Crystal & Space group & Case & Functional & Remark & Result \\
\hline
Fe7Mn & Pmmm, #47 & - & DFT (PBEsol) & - & mean atomic volume 10.8 Å^3/atom \\
PbGeTeO6 & P-6c2 & - & r2SCAN meta-GGA & - & m_e* 0.41 m₀ \\
In2Al7 & P-31m, #162 & - & SevenNet-0 (machine-learned potential) & - & elastic stiffness coefficient c44 4.11 GPa; Poisson's ratio (Voigt–Reuss–Hill average) 0.475; longitudinal wave speed c_L in a polycrystal 3.743 km/s; transverse sound velocity v_t of the polycrystalline aggregate 0.816 km/s; Debye temperature (elastic) 104.0 K \\
ZrTaSnSe6 & Cm, #8 & using the ZrTaSnS6 cell parameters & r²SCAN+rVV10 & - & average nearest-neighbor distance 2.598 Å; average of the 3 shortest interatomic distances from the Se site 2.631 Å \\
C18H15NO2 & P21 & at 1.5 GPa & TASK & doubtful & reciprocal of the direction-averaged inverse hole effective mass 4.372 m₀ \\
AgBC4N4 & P-43m & at 1.5 GPa & vdW-DF-cx & doubtful & reciprocal of the direction-averaged inverse hole effective mass 3.506 m₀ \\
Sn2GeSe3 & C2/c & - & r2SCAN meta-GGA & - & volumetric mass density 5.901 g/cc; average nearest-neighbor distance 2.841 Å; cell parameter a 7.258 Å; b-axis length 12.46 Å; c-axis length 7.203 Å; β (conventional cell) 109.1 degrees \\
Cs2RbRhO6 & Fm-3m, #225 & - & r2SCAN meta-GGA & - & formation energy -0.82 eV atom⁻¹ \\
GePBr & P6_3mc, #186 & P = 1 GPa & CHGNet 0.3.0+D3(BJ) (machine-learned potential) & without LO-TO splitting & ω_max(Γ) 268 1/cm \\
Fe2Ni3Ge & P-3m1, #164 & - & DFT (PBEsol) & - & magnetic moment 0.97 μB/atom \\
C14H8S6 & P2_1/c, #14 & P = 4 GPa & DD-RSH-CAM & - & calculated lowest direct band-gap energy E_dir 2.366 eV \\
TaMo3Ni2Co2 & Fmm2, #42 & using the TaMo3Rh2Co2 cell parameters & HSE06 hybrid DFT & - & calculated VBM–CBM gap 0.00 eV \\